DFT results

With DFT-r2SCAN, we obtain for CdSiP2 in I-42d (+0.75% biaxial strain in the (001) plane) an electron effective mass of 0.35 m_e.
Calculations on PbSn2S3 in P-3m1, no. 164 with DFT-HSE06 yield a formation energy per atom of -0.40 eV/atom.